DFT results

ordered Mg0.5Hg0.5Se (Cm) was studied in PBEsol+D3, where its atomic volume equals 26.7 Å^3/atom. Within r2SCAN+rVV10, ordered CoTeCl0.5Br0.5 (Pmm2) is found to have an atomic volume of 22.2 Å^3/atom. Within r²SCAN, Pb2CdSTe2 (P-3m1) is found to have an atomic volume of 29.7 Å^3/atom. Within PET-OMat-S (machine-learned potential), Co5Si (P4/mmm) is found to have an atomic volume of 10.8 Å^3/atom. Within PET-OMAD-S (machine-learned potential), ordered Hf0.5Zr0.5SeH2 (Pm) is found to have an atomic volume of 11.7 Å^3/atom. KO2Tl (R-3m) was studied in r²SCAN, where its atomic volume equals 15.7 Å^3/atom. Within r2SCAN+rVV10, Ni7Ti6 (R-3m) is found to have an atomic volume of 12.9 Å^3/atom. Within MACE-MPA-0 (machine-learned potential), Mn4Te4Ti (I4/m) is found to have an atomic volume of 21.4 Å^3/atom. Ca2Ga9Sr (R-3m) was studied in LDA, where its atomic volume equals 19.4 Å^3/atom. Within r²SCAN, Au5CaGaGe (Imm2) is found to have an atomic volume of 19.7 Å^3/atom. BiLu2O8V (I-4) was studied in CHGNet 0.3.0 (machine-learned potential), where its atomic volume equals 12.4 Å^3/atom. Within bond-order (force field), Cd5Se3Te2 (R3m) is found to have an atomic volume of 30.0 Å^3/atom.